DFT results

[CCSD(T)//ωB97X-D3(BJ)] the gas-phase dissociative electron attachment e⁻ + WO2Me2 → W(O)Me2⁻ + O (remark: not checked against measurements; some of this molecule's thresholds have a large triples correction): thermochemical onset at 0 K = 6.51 eV
[r2SCAN] amorphous 4:1:1 indium-gallium-zinc oxide, O atom (bonded to 3 In and 1 Zn; 3.13 Å from the defect) at interstitial H (charge -1; as a hydroxyl; nearest metals In at 2.3 Å, Zn at 2.4 Å, In at 2.6 Å, In at 2.7 Å and In at 3.4 Å) (remark: such values missed their lab check; a learned potential made the glass; it may ionize in a larger cell; metals trap two of the electrons, and in HSE06 such forms are almost never as stable as charge +1; includes a lasting rearrangement of the glass): NQCC C_Q for ¹⁷O = 3.50 MHz, EFG asymmetry parameter η = 0.54
[TASK] CsCl-type CuBe (remark: not checked against measurements): specific Sharvin conductance, (001) plane = 1.14 ×10¹⁵ S/m², specific Sharvin conductance, (110) plane = 1.16 ×10¹⁵ S/m², specific Sharvin conductance, (111) plane = 1.23 ×10¹⁵ S/m², average Sharvin conductance per unit area over all plane orientations = 1.18 ×10¹⁵ S/m²
[transition-state theory on r2SCAN+rVV10] amorphous SiO2 with 4.1 OH per nm², reaction butanal → C4H8O* (in which the surface's O-Si bond parts), 1.45 nm² cell, gas at 10 Pa (remark: this method missed its lab check on sticking probabilities; one patch of a glass that a learned potential made; the slab has a lower form; with estimated vibrations): log10(net TOF / s⁻¹) at 150 °C, without competing reactions = -11.1, log10(net TOF / s⁻¹) at 250 °C, without competing reactions = -9.2, log10(net TOF / s⁻¹) at 350 °C, without competing reactions = -8.0, log10(net TOF / s⁻¹) at 450 °C, without competing reactions = -7.1
[PBEsol] the Al vacancy on Al/Cu-terminated C2/m CuAl(20-1), top atoms shifted to the lowest form found in the cut's own cell, cell with β = 125° (remark: the same calculation in r2SCAN missed its lab check on pure metals' adatoms; its lowest form is Cu vacancy plus Cu on Al's site; this form of the face wouldn't be stable in equilibrium): activation energy for migration along [0-10] = 0.77 eV, Q_∥ (E_f + E_m) for diffusion parallel to [0-10], stoichiometric crystal at 300 °C = 0.99 eV, migration barrier along [0-10] relative to the lowest metastable state on the path = 0.45 eV, activation energy for migration across [0-10] = 1.15 eV, E_f + E_m, diffusion ⊥ [0-10], stoichiometric, 300 °C = 1.37 eV, transition-state energy relative to the unreconstructed defect for migration perpendicular to [0-10] = 0.84 eV
[one-shot HSE06 on r2SCAN+rVV10 orbitals and geometries] substrate-free ZrO₂ film with a thickness of 10 cation layers, cut parallel to the (111) plane of the polar Pca21 crystal, polar c axis, F⁻ adsorption on the positive face and F-for-O substitution on the negative face, 1 of each per 46 Å² surface cell (remark: not checked against measurements; the k-mesh can miss a band edge): depth of the bulk conduction band minimum below the vacuum level of the positive polar face = 2.62 eV, electron affinity from the bulk CBM at the negative polar surface = 2.20 eV
[CCSD(T)//ωB97X-D3(BJ)] the gas-phase ion-pair formation e⁻ + Mo(CO)(PH3) → Mo(PH3)⁻ + CO⁺ + e⁻ (remark: not checked against measurements; some of this molecule's thresholds have a large triples correction; a ground state's spin is unsure; the neutral has a lower form): thermochemical onset at 0 K = 14.84 eV
[PBEsol ΔSCF on r2SCAN+rVV10 geometries] TiN(111), with a full layer of O in the places of the next N, and H on one O in three, F atom (in HF, which has no bond to the surface; bonded to H; donating an H bond to O) of reacted hexafluorobutadiene (split into C4HF5 (with H from the slab, with no bond to the surface) and HF (with H from the slab, with no bond to the surface)), coverage 1.08 per nm² (remark: its lab check passed, but had no case like this; an idealized termination; other products may be lower): BE(F 1s) relative to the Fermi edge with single-line experimental calibration = 685.26 eV
[PBE0-D3(BJ)] gas-phase reaction TaCl(OH)4 → TaCl(OH)3 + OH (remark: not checked against measurements): ΔH_diss(298 K) of the bond = 454.6 kJ/mol, entropy of reaction, ΔS_rxn (T = 298 K, P = 1 bar) = 185 J/(mol K)
[LAK with a full core hole on r2SCAN geometries] amorphous 1:2:1 indium-gallium-zinc oxide, O atom (neighbours Ga at 1.85 Å (which has 4 O), Ga at 1.99 Å (5 O), In at 2.24 Å (6 O), In at 2.47 Å (6 O); 2.54 Å from the defect) at an O vacancy (charge +2; the missing O was bonded to 1 In and 2 Ga; nearest metals Ga at 2.1 Å, In at 2.4 Å, Ga at 2.5 Å, Ga at 3.2 Å and Ga at 3.4 Å) (remark: such values missed their lab check; a learned potential made the glass): O K-edge absorption onset shift relative to the same atom without the defect = -0.04 eV, centre-of-gravity shift of the O K-edge absorption spectrum with respect to the same atom in the defect-free cell = 0.03 eV
[HSE06] InGaZnO₄ (space group P2/m, monoclinic), substitutional Ag on the Ga site, Ga and Zn ordered in rows, charge -1, spin 1/2, about Cs symmetry, nucleus: O with 2 Zn at 1.91 Å, 1 Ga at 1.96 Å and 1 Ag at 2.23 Å, 2.23 Å from the atom with the most spin: spin-up minus spin-down p occupation in the atom's PAW sphere = 0.057 electrons
[transition-state theory on HSE06-D3(BJ)//r2SCAN+rVV10] β-Si3N4(0001) with 6.0 OH and 6.0 NH per nm², etch step (*N)SiF3 + HF(g) + H2O(g) → *NH + H2O(g) + SiF4(g) (HF breaking the last Si-N back bond, with H2O as the proton's relay; once the site has reacted with 2 HF), 1.50 nm² cell (remark: r2SCAN+rVV10 missed its lab check on barriers; the surface is metastable, as it has a lower form): log10 of the elementary-step rate constant in s⁻¹ from the adsorbed state at T = 25 °C = -9.9, log10 of the elementary-step rate constant in s⁻¹ from the adsorbed state at T = 250 °C = -0.8, log10 of the elementary-step rate constant in s⁻¹ from the adsorbed state at T = 600 °C = 4.1